Calculated properties

Ba2Pd12Ge7 (P-6), (0001) surface plane / r2SCAN / surface energy per unit area 1.02 J m-2
Ca3Ni4Ge4 (Immm), (107) surface plane, NM calculation / r2SCAN / surface energy per unit area 1.03 J m-2